{"compound": "(110) face of bare copper", "system": "ordered monolayer of the carboxylic acid C5H10O2 (R-COOH → RCOO* + ½ H2, R = butyl), 3.72 molecules/nm², 1 per cell", "method": "rev-vdW-DF2", "number of gauche bonds in the tails [per cell]": 0, "mean number of bonds to the surface [per molecule]": 2, "mean bond length from the molecule's O to the surface's Cu [Å]": 1.94}
{"compound": "(111) face of bare platinum", "system": "ordered monolayer of the amine C8H19N (R-NH2 → RNH2*, R = octyl), 5 molecules/nm², 1 per cell", "method": "rev-vdW-DF2", "number of gauche bonds in the tails [per cell]": 0, "mean number of bonds to the surface [per molecule]": 1, "bond length from the molecule's N to the surface's Pt [Å]": 2.17}
{"compound": "clean rutile SnO2(110)", "system": "ordered monolayer of the carboxylic acid C12H24O3 (R-COOH → RCOO* + H*, R = 11-hydroxyundecyl, H* on a surface anion), 4.66 molecules/nm², 2 per cell", "method": "rev-vdW-DF2", "remark": "sensitive to the slab's thickness; not every molecule is bonded to the surface; protons moved, so the layer isn't quite the equation's product", "number of gauche bonds in the tails [per cell]": 0, "mean number of bonds to the surface [per molecule]": 1, "mean bond length from the molecule's O to the surface's Sn [Å]": 2.17}
{"compound": "clean monoclinic HfO2(001)", "system": "ordered monolayer of the alcohol C10H5F17O (R-OH → RO* + H*, R = 1H,1H,2H,2H-perfluorodecyl, H* on a surface anion), 3.79 molecules/nm², 1 per cell", "method": "rev-vdW-DF2", "number of gauche bonds in the tails [per cell]": 0, "mean number of bonds to the surface [per molecule]": 2, "mean bond length from the molecule's O to the surface's Hf [Å]": 2.17}
{"compound": "(0001) face of bare cobalt", "system": "ordered monolayer of the sulfonic acid C10H5F17O3S (R-SO3H → RSO3* + ½ H2, R = 1H,1H,2H,2H-perfluorodecyl), 3.81 molecules/nm², 2 per cell", "method": "rev-vdW-DF2", "number of gauche bonds in the tails [per cell]": 0, "mean number of bonds to the surface [per molecule]": 3, "mean bond length from the molecule's O to the surface's Co [Å]": 2.13}
{"compound": "clean θ-TaN(0001) slab terminated in Ta", "system": "ordered monolayer of the amine C8H19N (R-NH2 → RNH2*, R = octyl), 3.84 molecules/nm², 2 per cell", "method": "rev-vdW-DF2", "number of gauche bonds in the tails [per cell]": 0, "mean number of bonds to the surface [per molecule]": 1, "mean bond length from the molecule's N to the surface's Ta [Å]": 2.33}
{"compound": "bare Rh(111)", "system": "ordered monolayer of the alkyne C12H5F17 (R-C≡CH → RCC* + ½ H2, R = 1H,1H,2H,2H-perfluorodecyl), 3.22 molecules per nm², 2 per cell", "method": "rev-vdW-DF2", "number of gauche bonds in the tails [per cell]": 0, "mean number of bonds to the surface [per molecule]": 5.5, "mean bond length from the molecule's C to the surface's Rh [Å]": 2.13}
{"compound": "bare W(110)", "system": "ordered monolayer of the thiol C11H25NS (R-SH → RS* + ½ H2, R = 11-aminoundecyl), 4.72 molecules per nm², 1 per cell", "method": "rev-vdW-DF2", "number of gauche bonds in the tails [per cell]": 0, "mean number of bonds to the surface [per molecule]": 3, "mean bond length from the molecule's S to the surface's W [Å]": 2.50}